r2SCAN+rVV10 predicts that the reaction Sr-O + HF → Sr-F + H-O of one molecule with one Sr-O bond in amorphous SrTiO3 (at one 2.54 Å bond picked for a low product, with the attacked Sr bonded to 7 O, and the leaving O to 1 Ti and 3 Sr at angles of 100°, 104° and 146° to the bond) (remark: this method missed its lab check on reaction energies; a learned potential made the glass; other bonds change too; the search is unsure in glasses with a metal; the molecule falls apart with no barrier; the attacked bond doesn't fully break) has a reaction energy (from the free gas and the empty glass, negative if favourable) of -2.17 eV.
RPBE//r2SCAN+rVV10 gives the reaction O-H* + O-GeBr3* → (O)2GeBr2* + HBr (later ligand exchange; following O-H* + GeBr4 → O-GeBr3* + HBr; the grafted Ge is bonded to one O of the surface) on amorphous SiO2 with 4.1 OH per nm² (1.45 nm² cell) (remark: not checked against measurements; one patch of a glass that a learned potential made) a reaction energy (to the separated products) of 0.71 eV, a reaction energy (to the adsorbed products, before desorption) of 0.68 eV and a desorption energy of the gaseous product of 0.03 eV.
HSE06-D3(BJ)//r2SCAN+rVV10 predicts that the etch step (*Ge)(*GeBr)(*Si)SiBr → (*Ge)(*Si)SiBr2 + *Ge (Br moving from its neighbour; once the site has reacted with 1 Br2) on bare Si0.5Ge0.5(100), with buckled dimers (p(2×2)) (1.22 nm² cell) (remark: not checked against measurements; one random arrangement of the alloy; other bonds change too) has a reaction energy (to the product, at the best site found) of 2.45 eV.
RPBE//rev-vdW-DF2 gives the reaction Co(CH3N(CH2)CH2CH2N(CH3)CH3)* → Co* + CH3N(CH2)CH2CH2N(CH3)CH3* on Al/Co-terminated CoAl(110) precovered with 2.2 I per nm² (0.91 nm² cell) (remark: this method puts whole depositions too far uphill) a reaction energy (each species adsorbed separately) of 0.73 eV.
rev-vdW-DF2 gives the reaction CH2CH2CO* + O* → CHCH2CO* + OH* on Ir(100) (remark: not checked against measurements) a reaction energy (each species adsorbed separately) of -0.27 eV.
optB88-vdW//rev-vdW-DF2 gives the reaction Hacac* → acac* + H* on Ni/Si-terminated NiSi(010) (axes b < a < c) (Hacac: acetylacetone (enol), acac: acetylacetonate) (remark: not checked against measurements) a reaction energy (each species adsorbed separately) of -1.02 eV.
rev-vdW-DF2 gives CH2CH(CH2)N(ads) → CH2CHCH2(ads) + N(ads) on Al-terminated NiAl(100) (remark: not checked against measurements) a reaction energy (each species adsorbed separately) of -0.28 eV.
optB88-vdW//rev-vdW-DF2 predicts that the reaction AlH(N(CH3)2)2* → Al(N(CH3)2)2* + H* on Al/Cu-terminated θ-CuAl2(101) (remark: this method puts whole depositions too far uphill) has a reaction energy (each species adsorbed separately) of 0.32 eV.
rev-vdW-DF2 gives the elementary step CH3OH* ⟶ CH3O* + H* on a Rh(111) surface precovered with hexafluoroacetylacetonate at 1.3 nm⁻² (1.57 nm² cell, hfac: hexafluoroacetylacetonate) (remark: not checked against measurements) a reaction energy (each species adsorbed separately) of 0.15 eV.
rev-vdW-DF2//r2SCAN+rVV10 predicts that the ligand transfer Cl* + H(Me2amd) → Me2amd* + HCl (Me2amd = N,N'-dimethylacetamidinate), which hands Me2amd to a top Hf atom (originally bonded to 4 O and 3 Cl) on chlorinated m-HfO2(-111), Cl areal density 9.2 × 10¹⁴ cm⁻² (1.31 nm² cell) (remark: not checked against measurements; a far lower form of the product probably exists; a surface atom is also pulled from its site; includes the strain of a crowded layer; the product has a lower form) has a reaction energy (from the separated reactants to the separated products) of 1.32 eV.
rev-vdW-DF2 gives the reaction SiHC(CH3)(NCH3)2* → Me-amd* + SiH* on Ni(111) (Me-amd: N,N'-dimethylacetamidinate) (remark: not checked against measurements) a reaction energy (each species adsorbed separately) of -1.52 eV.
r2SCAN+rVV10//rev-vdW-DF2 gives the reaction SiClCH3* → CH3* + SiCl* on Si-terminated HfSi(210) (axes b < c < a) (remark: not checked against measurements) a reaction energy (each species adsorbed separately) of 0.89 eV.
rev-vdW-DF2 on r2SCAN+rVV10 geometries predicts that the reaction Te-O + HF → Te-F + H-O of one molecule with one Te-O bond in vitreous TeO2 (at one 2.13 Å bond picked as typical, with the attacked Te bonded to 4 O, and the leaving O to 2 Te at an angle of 132° to the bond) (remark: the same calculation in r2SCAN+rVV10 missed its lab check on reaction energies; a learned potential made the glass; other bonds change too; the molecule splits at another bond first; the attacked bond doesn't fully break) has a reaction energy (from the free gas and the empty glass, negative if favourable) of -0.06 eV.
rev-vdW-DF2//r2SCAN+rVV10 gives the reaction O-H* + Zr(MeCp)2Me(OMe) → O-Zr(MeCp)2Me* + MeOH (first ligand exchange) on monoclinic ZrO2(-111) hydroxylated to 4.5 bridging OH/nm² (1.33 nm² cell) (remark: not checked against measurements) a reaction energy (from the separated reactants to the separated products) of -0.73 eV, a reaction energy (from the separated reactants to the adsorbed products, before desorption) of -0.98 eV and a desorption energy of the gaseous product of 0.25 eV.
rev-vdW-DF2 gives the surface step Cu(CF3C(O)CC(CF3)O)* → Cu* + CF3C(O)CC(CF3)O* on the Al/Cu-terminated η2-CuAl(001) surface (axes b < c < a) (remark: this method puts whole depositions too far uphill) a reaction energy (each species adsorbed separately) of -0.21 eV.
rev-vdW-DF2 predicts that the decomposition of surface-bound SiBr3Cl to surface-bound SiBr3 and Cl on Si-terminated ZrSi2(021) (c < a < b) (remark: not checked against measurements) has a reaction energy (each species adsorbed separately) of -1.74 eV.